Simulation summary

compound  system  functional  remark  stable charge across the gap of bixbyite In2O3 [e]
V_O–2F complex near the a-Al2O3/bixbyite In2O3(001) interface  at a depth of 7.3 Å from interface 1 in bixbyite In2O3  HSE06 hybrid DFT  one site in one model; shallow levels aren't counted  0.00